Simulation summary

Task: estimate the PBEsol result for Sn substituting for Sb (site 4 of 4) in In5GaAs2Sb4 in Pm (1 in 8).
Answer: D(E) averaged from about 0.4 eV below to about 0.4 eV above E$_F$ 0.457 states/eV per atom

Task: estimate the WC result for Pt7Cu5 in P4mm.
Answer: D(E) averaged from about 0.4 eV below to about 0.4 eV above E$_F$ 1.010 states/eV per atom

Task: estimate the HSE06 result for Pd on the Ir site (Pd_Ir) in Y2IrNiAl in Imm2 (25% Pd substitution).
Answer: D(E) averaged from about 0.4 eV below to about 0.4 eV above E$_F$ 0.542 states/eV per atom

Q: What does PBEsol give for W$_{10}$GeSi$_5$ in C2?
A: The D(E) averaged from about 0.4 eV below to about 0.4 eV above E$_F$ is 0.575 states/eV per atom.

Task: estimate the MS1 result for the point defect Al$_{Fe}$ in Ba$_2$FeWO$_6$ double perovskite in Fm$\bar{3}$m (sublattice concentration 1/4).
Answer: D(E) averaged from about 0.4 eV below to about 0.4 eV above E$_F$ 0.094 states/eV per atom, spin polarisation near the Fermi level -77.27 %, total magnetization of the cell 11 μB and max. atomic spin moment m$_s$ 3.621 μB

Task: estimate the r²SCAN result for MnZnGa$_2$ in P4/mmm.
Answer: D(E) averaged from about 0.4 eV below to about 0.4 eV above E$_F$ 0.240 states/eV per atom and max. atomic spin moment m$_s$ 3.348 μB

Task: estimate the SG4 result for the point defect Va$_{Sn}$ (q = 0) (site 1 of 2) in AgSn$_2$Sb$_3$ in Cc (36-atom supercell) (remark: doubtful: a label or description may not fit the structure that was computed).
Answer: D(E) averaged from about 0.4 eV below to about 0.4 eV above E$_F$ 0.251 states/eV per atom

Q: What does TASK give for the point defect Nb$_{Pt}$ (q = 0) (site 2 of 4) in Zr$_2$NbPt$_9$ in P4/mmm (24-atom supercell)?
A: The D(E) averaged from about 0.4 eV below to about 0.4 eV above E$_F$ is 0.485 states/eV per atom.